Calculated properties

Task: estimate the PBE+D3 result for Te substituting for S in Bi4SeS in P-3m1 (1 in 6).
Answer: density of states within about 0.4 eV of the Fermi energy 0.428 states/eV per atom

Task: estimate the SCAN result for Ge2SiC3 (010) in Cm, monoclinic (9.6 Å film).
Answer: EA 4.6 eV

Task: estimate the DFT-PBEsol result for fcc titanium (110) (14.3 Å film).
Answer: E_surf 2.1 J/m^2
In the lab, Ti (phase not stated) shows a mean surface energy of 1.7 J/m² (high temperature, printed temperature unit doubtful).

Q: What does DFT-PBEsol give for ordered Sb2Se1.5Te1.5 (010) in C2/m, monoclinic (4.1 Å film)?
A: The average nearest-neighbor distance is 2.642 Å, the film thickness (nucleus to nucleus) is 4.308 Å and the minimum distance between any two atoms is 2.548 Å.